ferroelectric orthorhombic hafnium dioxide, Zr on the Hf site paired with Sr on the Hf site by HSE06 -> metastable (0/−) charge transition level above the VBM 1.32 eV, metastable (0/−) charge transition level below the CBM 4.76 eV, metastable (−/2−) charge transition level above the VBM 1.07 eV, metastable (−/2−) charge transition level below the CBM 5.01 eV